Within DD-r²SCANH with spin-orbit coupling, TlBiTi2O6 (R3m, #160) is found to have a DD-r2SCANH minimum direct gap minus fundamental gap of 0.02 eV.
ZnBe4Se5 (R3m, #160) was studied in DD-r²SCANH with spin-orbit coupling, where its DD-r2SCANH minimum direct gap minus fundamental gap equals 1.01 eV.
Na2S3 (sodium trisulfide) (Cmcm, #63) was studied in DD-r²SCANH, where its DD-r2SCANH minimum direct gap minus fundamental gap equals 0.21 eV.
KBaGeNbO6 (F-43m, #216) was studied in DD-r²SCANH with spin-orbit coupling, where its DD-r2SCANH minimum direct gap minus fundamental gap equals 0.00 eV.
Within DD-r²SCANH with spin-orbit coupling, Cs2TiSnW2O8(AsO4)2 (P3, #143) is found to have a DD-r2SCANH minimum direct gap minus fundamental gap of 0.00 eV.
Within DD-r²SCANH with spin-orbit coupling, BaSiO3 (barium metasilicate) (P-1, #2) is found to have a DD-r2SCANH minimum direct gap minus fundamental gap of 0.00 eV.
Within DD-r²SCANH with spin-orbit coupling, In(TeO3)F (Pnma, #62) is found to have a DD-r2SCANH minimum direct gap minus fundamental gap of 0.00 eV.
Within DD-r²SCANH with spin-orbit coupling, LiZnP (lithium zinc phosphide) (F-43m, #216) is found to have a DD-r2SCANH minimum direct gap minus fundamental gap of 0.69 eV.
Within DD-r²SCANH with spin-orbit coupling, BaLaSiN3 (Cmce, #64) is found to have a DD-r2SCANH minimum direct gap minus fundamental gap of 0.07 eV.
Cs2SiTe3 (C2/m, #12) was studied in DD-r²SCANH with spin-orbit coupling, where its DD-r2SCANH minimum direct gap minus fundamental gap equals 0.06 eV.
Within DD-r²SCANH with spin-orbit coupling, ZnSiF6 (zinc hexafluorosilicate) (R-3, #148) is found to have a DD-r2SCANH minimum direct gap minus fundamental gap of 0.16 eV.
GaAlSe3 (Cc) was studied in DD-r²SCANH with spin-orbit coupling, where its DD-r2SCANH minimum direct gap minus fundamental gap equals 0.03 eV.
Cs2CdGeTe4 (C2) was studied in DD-r²SCANH with spin-orbit coupling, where its DD-r2SCANH minimum direct gap minus fundamental gap equals 0.20 eV.
Within DD-r²SCANH with spin-orbit coupling, Cs5TlSc2(BO3)4 (P1, #1) is found to have a DD-r2SCANH minimum direct gap minus fundamental gap of 0.06 eV.
Mg2ZrSnO6 (R3, #146) was studied in DD-r²SCANH with spin-orbit coupling, where its DD-r2SCANH minimum direct gap minus fundamental gap equals 0.06 eV.
Cs3KRe2N6 (Cm, #8) was studied in DD-r²SCANH with spin-orbit coupling, where its DD-r2SCANH minimum direct gap minus fundamental gap equals 0.07 eV.
AlBO3 (aluminum orthoborate) (P6322, #182) was studied in DD-r²SCANH, where its DD-r2SCANH minimum direct gap minus fundamental gap equals 0.44 eV.
Within DD-r²SCANH with spin-orbit coupling, LiTaO2 (R3m, #160) is found to have a DD-r2SCANH minimum direct gap minus fundamental gap of 0.00 eV.
CaCd2P2 (P-3m1) was studied in DD-r²SCANH with spin-orbit coupling, where its DD-r2SCANH minimum direct gap minus fundamental gap equals 0.00 eV.
Hf3ZrO8 (I-42m) was studied in DD-r²SCANH with spin-orbit coupling, where its DD-r2SCANH minimum direct gap minus fundamental gap equals 0.03 eV.
RbNaMgBr2Cl2 (Pmc21, #26) was studied in DD-r²SCANH with spin-orbit coupling, where its DD-r2SCANH minimum direct gap minus fundamental gap equals 0.00 eV.
Within DD-r²SCANH with spin-orbit coupling, InGa2P3 (Cmc21) is found to have a DD-r2SCANH minimum direct gap minus fundamental gap of 0.00 eV.
Within DD-r²SCANH with spin-orbit coupling, Al2BiP (I-42d, #122) is found to have a DD-r2SCANH minimum direct gap minus fundamental gap of 0.00 eV.
Within DD-r²SCANH with spin-orbit coupling, Ge2Te3 (C2) is found to have a DD-r2SCANH minimum direct gap minus fundamental gap of 0.12 eV.